First-principles data

ωB97M-V//ωB97X-D3(BJ) gives the gas-phase abstraction Ta(CH3)3Cl2 + CH3 → Ta(CH3)3Cl + CH3Cl (remark: this method missed its lab check on activation energies; strong spin-orbit coupling is left out) an enthalpy of activation at 298 K (doublet pathway, from separated reactants) of 85.9 kJ/mol. PW6B95-D3(BJ)//ωB97X-D3(BJ) gives the homogeneous gas-phase protolytic reaction between SiHCl2OCH3 and CH3OH producing SiHCl(OCH3)2 and HCl (remark: the same calculation in ωB97M-V missed its lab check on activation energies; part of the path wasn't followed, so the barrier may be higher) an activation enthalpy at 298 K relative to the separated reactants on the singlet surface of 45.6 kJ/mol. PW6B95-D3(BJ)//ωB97X-D3(BJ) gives the gas-phase oxidative-addition pathway from RhCl3 + CH4 to RhH(CH3)Cl3 (remark: the same calculation in ωB97M-V missed its lab check on activation energies; a ground state's spin is unsure; a lower saddle may exist) a Δ‡H at 298 K (triplet PES, referenced to separated reactants) of 108.9 kJ/mol. CCSD(T)//ωB97X-D3(BJ) predicts that the vapor-phase conversion of SnH2Cl2 and BH3 into SnH3Cl and BH2Cl by exchange of ligands (remark: not checked against measurements; its basis overbinds saddles with such heavy atoms, so the barrier is probably too low) has an activation enthalpy at 298 K relative to the separated reactants on the singlet surface of 1.4 kJ/mol. r²SCAN-D4//ωB97X-D3(BJ) predicts that the abstraction reaction SiCl(CH3)3 + CH3 → Si(CH3)3 + CH3Cl in the gas phase (remark: the same calculation in ωB97M-V missed its lab check on activation energies; the saddle lies below the separated products) has an enthalpy of activation at 298 K (doublet pathway, from separated reactants) of 145.9 kJ/mol. PBE0-D3(BJ)//ωB97X-D3(BJ) predicts that the gas-phase protolysis MoO2(acac)2 + CH3CH(CH3)OH → MoO2(CH3CH(CH3)O)(acac) + Hacac (Hacac: acetylacetone (enol), acac: acetylacetonate) (remark: the same calculation in ωB97M-V missed its lab check on activation energies; the saddle lies below the separated products) has an activation enthalpy at 298 K relative to the separated reactants on the singlet surface of -23.7 kJ/mol. ωB97M-V//ωB97X-D3(BJ) predicts that the gas-phase oxygen transfer NbHCp2 + N2O → NbH(O)Cp2 + N2 (remark: this method missed its lab check on activation energies; a far lower saddle may exist) has an activation enthalpy at 298 K relative to the separated reactants on the singlet surface of -53.9 kJ/mol.